InGaSeTe [Ima2] by PBE => lowest q = 0 optical phonon frequency ν_opt (minus sign if imaginary) -33.64 1/cm
GeSiS₂Se₂ [C2, #5] by PET-OMat-S (machine-learned potential) (remark: doubtful: it relaxed to a cell whose proportions differ from the given one's by over 8%) => lowest q = 0 optical phonon frequency ν_opt (minus sign if imaginary) 51.56 1/cm
ordered Mo₀.₅W₀.₅O₃ [P4/mmm, #123], +0.5% biaxial strain parallel to (001) by r²SCAN => lowest q = 0 optical phonon frequency ν_opt (minus sign if imaginary) -419.7 1/cm
Nb₂CP [P6₃/mmc, #194] by MACE-MPA-0 (machine-learned potential) => lowest q = 0 optical phonon frequency ν_opt (minus sign if imaginary) 101.8 1/cm
orthorhombic BaTiO₃ by PBEsol => lowest q = 0 optical phonon frequency ν_opt (minus sign if imaginary) -77.92 1/cm, average ε_∞ 6.026, long-wavelength index of refraction (isotropic average) 2.455 [experimental value: refractive index = 2.395 (orthorhombic, at 589 nm, least principal value); BaTiO3 (P4mm): electronic permittivity = 5.76 (approximate, square of visible refractive index 2.4)]
LuCo₃Ag₂ [P6/mmm, #191] by PET-OMat-S (machine-learned potential) => lowest q = 0 optical phonon frequency ν_opt (minus sign if imaginary) -48.78 1/cm
Cd₇Ge [P4/mmm, #123] by PBE => lowest q = 0 optical phonon frequency ν_opt (minus sign if imaginary) 43.18 1/cm
L12 Au₃Ni by PBEsol => lowest q = 0 optical phonon frequency ν_opt (minus sign if imaginary) 91.26 1/cm
ScAlB₂N₄ [P3m1, #156] by PBEsol => lowest q = 0 optical phonon frequency ν_opt (minus sign if imaginary) -46.83 1/cm, average ε_∞ 6.491, long-wavelength index of refraction (isotropic average) 2.548
NbSiC₂ [P6₃mc, #186], at 10 GPa by PET-OMAD-S (machine-learned potential) => lowest q = 0 optical phonon frequency ν_opt (minus sign if imaginary) 76.99 1/cm
VAuZn₂ [P4/mmm, #123] by PET-OMat-S (machine-learned potential) => lowest q = 0 optical phonon frequency ν_opt (minus sign if imaginary) 64.17 1/cm
ordered Ta₀.₄Nb₀.₆N [P6̄m2, #187], -0.75% biaxial strain parallel to (0001) by PET-OMat-S (machine-learned potential) => lowest q = 0 optical phonon frequency ν_opt (minus sign if imaginary) 85.66 1/cm
cubic AlAs, +1% biaxial strain parallel to (001) by PBE => lowest q = 0 optical phonon frequency ν_opt (minus sign if imaginary) 340.8 1/cm
Mg₂OsH₆ [Fm3̄m, #225], -1.5% biaxial strain parallel to (111) by PBEsol => lowest q = 0 optical phonon frequency ν_opt (minus sign if imaginary) 177.2 1/cm, average ε_∞ 5.248, long-wavelength index of refraction (isotropic average) 2.291, n_e − n_o 0.007
Mg2GeTiO6 [P4/mmm] by rigid-ion Morse (force field) => lowest q = 0 optical phonon frequency ν_opt (minus sign if imaginary) -157.4 1/cm
InGa₂P₃ [I4̄m2, #119], uniaxially strained by -1.2% along [100] by PBEsol => lowest q = 0 optical phonon frequency ν_opt (minus sign if imaginary) 71.12 1/cm
Sr4As2O [I4/mmm], +3% uniaxial strain along [110] by PBEsol => lowest q = 0 optical phonon frequency ν_opt (minus sign if imaginary) 41.45 1/cm
ordered Ge₀.₁Si₀.₉ [I4̄, #82] by PBEsol => lowest q = 0 optical phonon frequency ν_opt (minus sign if imaginary) 146.5 1/cm
TaWCo6 [P4/mmm] by SevenNet-0 (machine-learned potential) => lowest q = 0 optical phonon frequency ν_opt (minus sign if imaginary) 83.41 1/cm
ZrTa₂Nb₂N₅ [R3̄m, #166] by PET-OMat-S (machine-learned potential) => lowest q = 0 optical phonon frequency ν_opt (minus sign if imaginary) 67.94 1/cm
CuSbPCl [P3m1] by LDA => lowest q = 0 optical phonon frequency ν_opt (minus sign if imaginary) 45.25 1/cm
ScAsSe₂Te, two-dimensional (2D) nanosheet by PBEsol => lowest q = 0 optical phonon frequency ν_opt (minus sign if imaginary) 58.61 1/cm
Cu₄GeSiO₈ [I4̄, #82] by SevenNet-0 (machine-learned potential) (remark: doubtful: it relaxed to a cell whose proportions differ from the given one's by over 8%) => lowest q = 0 optical phonon frequency ν_opt (minus sign if imaginary) 53.67 1/cm
WS₂ [P6₃/mmc, #194], +1.2% biaxial strain parallel to (0001) by LDA => lowest q = 0 optical phonon frequency ν_opt (minus sign if imaginary) 31.39 1/cm
wurtzite LiCl by vdW-DF-cx => lowest q = 0 optical phonon frequency ν_opt (minus sign if imaginary) 66.38 1/cm
ordered AlP₀.₂₅As₀.₇₅ [Pm, #6] by PET-OMAD-S (machine-learned potential) => lowest q = 0 optical phonon frequency ν_opt (minus sign if imaginary) 63.79 1/cm
LiSrLaSn3O9 [P3m1] by SevenNet-0 (machine-learned potential) => lowest q = 0 optical phonon frequency ν_opt (minus sign if imaginary) -172.0 1/cm
GdGaO₃ [R3c, #161] by SevenNet-0 (machine-learned potential) => lowest q = 0 optical phonon frequency ν_opt (minus sign if imaginary) 103.7 1/cm
HfZr4O10 [I4/m], +1.5% biaxial strain in the (100) plane by SevenNet-l3i5 (machine-learned potential) => lowest q = 0 optical phonon frequency ν_opt (minus sign if imaginary) 38.00 1/cm
SiC [P6̄m2, #187], +3.6% biaxial strain parallel to (0001) by GFN1-xTB (tight binding) => lowest q = 0 optical phonon frequency ν_opt (minus sign if imaginary) 11.18 1/cm
WTiO₄ [Cmmm, #65] by revPBE => lowest q = 0 optical phonon frequency ν_opt (minus sign if imaginary) 142.3 1/cm
Be₃ZnSe₄ [R3m, #160], same cell size and shape as Be₃ZnS₄ by PBEsol => lowest q = 0 optical phonon frequency ν_opt (minus sign if imaginary) 43.03 1/cm, average ε_∞ 6.644, long-wavelength index of refraction (isotropic average) 2.578, n_e − n_o 0.039